MgCdSi2SbAs3 (P1) was studied in r2SCAN+rVV10 (remark: doubtful: it includes the strain energy of another functional's geometry), where its energy of mixing from MgCdSi2As4 and MgCdSi2Sb4 in the I-4 structure equals 15.31 meV/atom.